{"compound": "tetragonal ZrO2 in P42/nmc with La at 3.12% and Sc at 3.12% of the cation sites and O vacancies at 1.56% of the O sites for charge neutrality", "system": "relaxed lattice parameters and positions (zero stress), one Zr30LaScO63 SQS, no configurational averaging", "method": "DFT-LDA", "remark": "not checked against measurements", "mean optical permittivity": 5.54}
{"compound": "Y/F co-substituted tetragonal Hf0.5Zr0.5O2 of space group P42/nmc, with Y on 3.12% of cation sites and F on 1.56% of anion sites", "system": "relaxed lattice parameters and positions (zero stress), one Zr16Hf15YO63F SQS, no configurational averaging", "method": "r2SCAN+rVV10", "remark": "not checked against measurements", "mean optical permittivity": 4.88}
{"compound": "polar orthorhombic (Pca21) ZrO2 with Tb on 18.8% of the cation sites and compensating vacancies on 4.69% of the O sites", "system": "stress-free, one quasi-random Zr26Tb6O61 cell", "method": "DFT (PBEsol)", "remark": "not checked against measurements; the polar phase is strongly distorted; a more distorted form of the stress-free polar phase is lower", "mean optical permittivity": 5.26}
{"compound": "monoclinic (P21/c) Hf0.25Zr0.75O2 with Al on 6.25% of the cation sites and compensating vacancies on 1.56% of the O sites", "system": "stress-free, one quasi-random Zr23Hf7Al2O63 cell", "method": "DFT-LDA", "remark": "not checked against measurements", "mean optical permittivity": 5.09}